1. Hg6S4SeTe (P3m1): LDA cell volume per atom 27 A^3/atom
2. LuSc2ZnN (P4/mmm): r2SCAN calculated band-gap energy 0.0 eV
3. Ti2ZrS (Cmcm): PBEsol formation energy -1.0 eV atom⁻¹
4. NiMn3 (Pm-3n): MEAM (force field) Voigt–Reuss–Hill shear modulus 63.88 GPa, Hill-averaged Young's modulus 167.1 GPa, stiffness matrix element C11 257.1 GPa, stiffness matrix element C12 89.04 GPa, stiffness matrix element C44 53.12 GPa, VRH Poisson's ratio 0.308
5. TiSc2MgO (P4/mmm), lattice fixed to that of MgSc2ZrO: r2SCAN N(E) within ~0.2 eV of EF 0.801 states/eV per atom
6. CuRu2Ti3 (P4/mmm), +0.8% [001] uniaxial strain: SG4 cell volume per atom 14 A^3/atom
7. Pt4ZrHfTi2La2 (C222): OFR2 formation energy -0.9 eV atom⁻¹
8. CoPS3 (C2/m): r2SCAN+rVV10 cell volume per atom 17 A^3/atom
9. Sn2MnO2Cl2 (C2/m), 120° spin spiral: HSE06 net magnetic moment μ 0.0 μB/atom
10. RbCsBrI (P4/mmm), -2% [100] uniaxial strain: PET-OMAD-S (machine-learned potential) cell volume per atom 48 A^3/atom
11. Nb3Ta5 (P4/mmm), +1.5% isotropic strain within the (001) plane: r2SCAN cell length a 3.355 Å, lattice constant c 13.02 Å, crystallographic density Dx 13.41 g/cm^3, mean NN distance 2.871 Å, minimum first-shell coordination distance d_min of Nb 2.868 Å, d_max from Nb to its first coordination shell 2.878 Å
12. BiCa2I (P4/mmm): PBEsol bulk modulus B 32 GPa